Computed values

- orthorhombic Zn₆Au₂Cu₃ (No. 44): r2SCAN average Bader charge of Cu -0.04 e, average Bader charge of Au -0.70 e, average Bader charge of Zn 0.26 e
- rhombohedral Co₂PbSbO₆ (No. 146): r2SCAN+U average Bader charge of Pb 1.51 e, average Bader charge of Co 1.43 e, average Bader charge of Sb 2.97 e, average Bader charge of O -1.22 e
- tetragonal Pd₅Ca₂As₂ (No. 123): r2SCAN average Bader charge of Ca 1.41 e, average Bader charge of Pd -0.46 e, average Bader charge of As -0.27 e
- hexagonal SnAl₅Sr₂Ba₃ (No. 187): r2SCAN average Bader charge of Ba 1.09 e, average Bader charge of Sr 1.26 e, average Bader charge of Al -0.73 e, average Bader charge of Sn -2.15 e
- monoclinic Cd₃Se₂O₆Cl₂ (No. 12): r2SCAN average Bader charge of Cd 1.37 e, average Bader charge of Se 2.05 e, average Bader charge of Cl -0.68 e, average Bader charge of O -1.14 e
- triclinic Ti₆Bi₇CaO₂₄ (No. 1): r2SCAN average Bader charge of Ca 1.61 e, average Bader charge of Bi 2.02 e, average Bader charge of Ti 2.31 e, average Bader charge of O -1.23 e
- tetragonal Rh₃MnY₂Ge₄ (No. 115): r2SCAN average Bader charge of Y 1.78 e, average Bader charge of Mn 0.55 e, average Bader charge of Rh -1.06 e, average Bader charge of Ge -0.23 e
- orthorhombic AlIn₂Pd₅ (No. 55): r2SCAN average Bader charge of Pd -0.67 e, average Bader charge of In 0.75 e, average Bader charge of Al 1.82 e
- palmierite-type V₂Sr₃O₈: r2SCAN average Bader charge of Sr 1.66 e, average Bader charge of V 2.23 e, average Bader charge of O -1.18 e
- tetragonal Au₂ZnF₈ (No. 124): r2SCAN average Bader charge of Zn 1.58 e, average Bader charge of Au 1.58 e, average Bader charge of F -0.59 e
- monoclinic NiSe₂O₅ (No. 15): r2SCAN+U average Bader charge of Ni 1.43 e, average Bader charge of Se 2.09 e, average Bader charge of O -1.12 e
- Ca5Al2Sb6 (Pbam): r2SCAN+rVV10 average Bader charge of Ca 1.41 e, average Bader charge of Al 1.60 e, average Bader charge of Sb -1.71 e
- Zr3NiPd3As4 (Pm): r2SCAN average Bader charge of Zr 1.67 e, average Bader charge of Ni -0.13 e, average Bader charge of Pd -0.51 e, average Bader charge of As -0.84 e
- tetragonal ZnPt₃Sr₂Si₄ (No. 115): r2SCAN average Bader charge of Sr 1.38 e, average Bader charge of Pt -1.67 e, average Bader charge of Zn 0.16 e, average Bader charge of Si 0.52 e
- hexagonal FeCa₆N₅ (No. 193): r2SCAN average Bader charge of Ca 1.42 e, average Bader charge of Fe 0.77 e, average Bader charge of N -1.86 e
- monoclinic In₅Cr₂Ti₄ (No. 10): r2SCAN average Bader charge of Ti 1.02 e, average Bader charge of Cr -0.77 e, average Bader charge of In -0.51 e
- tetragonal Ni₁₅TiSb₄ (No. 123): r2SCAN average Bader charge of Ti 1.46 e, average Bader charge of Ni -0.18 e, average Bader charge of Sb 0.30 e
- BaCa2Au2 (Cmc21): r2SCAN average Bader charge of Ba 1.17 e, average Bader charge of Ca 1.29 e, average Bader charge of Au -1.88 e
- hexagonal MoW₃Se₈ (No. 187): r2SCAN+rVV10 average Bader charge of W 1.17 e, average Bader charge of Mo 1.06 e, average Bader charge of Se -0.57 e
- monoclinic ThCeLi₂Te₄ (No. 10): r2SCAN+rVV10 average Bader charge of Li 0.91 e, average Bader charge of Ce 1.60 e, average Bader charge of Th 1.90 e, average Bader charge of Te -1.33 e
- C10H10BrF6N2P (P21/c): r2SCAN+rVV10 average Bader charge of C 0.20 e, average Bader charge of H 0.12 e, average Bader charge of P 3.99 e, average Bader charge of N -1.27 e, average Bader charge of Br 0.29 e, average Bader charge of F -0.83 e
- Sr2Pt4Sn3Ge (P-4m2): r2SCAN average Bader charge of Sr 1.45 e, average Bader charge of Pt -1.20 e, average Bader charge of Sn 0.57 e, average Bader charge of Ge 0.20 e
- triclinic C₁₂H₁₈O₂S (No. 2): r2SCAN+rVV10 average Bader charge of C 0.11 e, average Bader charge of H 0.06 e, average Bader charge of O -1.16 e, average Bader charge of S -0.04 e
- monoclinic Tl₃InAs₂O₈ (No. 12): r2SCAN average Bader charge of Tl 0.79 e, average Bader charge of In 2.09 e, average Bader charge of As 2.79 e, average Bader charge of O -1.25 e